{"formula": "WNb3", "sg": "R-3m, No. 166", "case": "neutral W on the Nb site, 32-atom supercell", "xc": "r2SCAN+SOC", "density of states N(E) averaged over approximately E_F ± 0.4 eV [states/eV per atom]": 1.050}
{"formula": "Zn4NbTi", "sg": "F-43m, No. 216", "case": "neutral Ti on the Nb site, 24-atom supercell", "xc": "PBEsol", "density of states N(E) averaged over approximately E_F ± 0.4 eV [states/eV per atom]": 0.993}
{"formula": "GaAgV4C2", "sg": "P-6m2, No. 187", "xc": "PBEsol", "density of states N(E) averaged over approximately E_F ± 0.4 eV [states/eV per atom]": 0.568}
{"formula": "BiSb3SeTe5", "sg": "Imm2, No. 44", "xc": "PBEsol", "density of states N(E) averaged over approximately E_F ± 0.4 eV [states/eV per atom]": 0.612}
{"formula": "InNi3", "sg": "P6_3/mmc, No. 194", "case": "Au atom occupying a Ni lattice site, 1-in-18 replacement", "xc": "r2SCAN", "density of states N(E) averaged over approximately E_F ± 0.4 eV [states/eV per atom]": 0.832, "highest spin moment of any atom [Bohr magnetons]": 0.382}
{"formula": "Ir2Mg2Si", "sg": "C2/m, No. 12", "case": "Ag atom occupying an Ir lattice site, 1-in-12 replacement", "xc": "r2SCAN", "density of states N(E) averaged over approximately E_F ± 0.4 eV [states/eV per atom]": 0.347}
{"formula": "FeSc6Te2", "sg": "P-62m, No. 189", "case": "Mn atom occupying a Fe lattice site, 25% Mn-doped", "xc": "r2SCAN", "density of states N(E) averaged over approximately E_F ± 0.4 eV [states/eV per atom]": 0.912}
{"formula": "Ga2Zn2Ca2Ba", "sg": "R-3m, No. 166", "case": "neutral O at an interstitial site, 28-atom supercell", "xc": "HSE06", "remark": "doubtful: the average over energy may be far from the value at the Fermi level itself, and can even change the other way", "density of states N(E) averaged over approximately E_F ± 0.4 eV [states/eV per atom]": 0.384}
{"formula": "Mo", "sg": "Im-3m, No. 229", "case": "Rh substitutional, 1-in-32 replacement", "xc": "PBEsol", "density of states N(E) averaged over approximately E_F ± 0.4 eV [states/eV per atom]": 0.718}
{"formula": "GaCa4P", "sg": "P4/mmm, No. 123", "xc": "BEEF-vdW", "density of states N(E) averaged over approximately E_F ± 0.4 eV [states/eV per atom]": 0.471}
{"formula": "GaRh5Mg2B2", "sg": "P4/mbm, No. 127", "xc": "r2SCAN+D3(BJ)-ATM", "density of states N(E) averaged over approximately E_F ± 0.4 eV [states/eV per atom]": 0.263}
{"formula": "Ge7Si5C2", "sg": "R3m", "case": "neutral Ge vacancy (site 7 of 7), 42-atom cell", "xc": "PBEsol", "density of states N(E) averaged over approximately E_F ± 0.4 eV [states/eV per atom]": 0.188}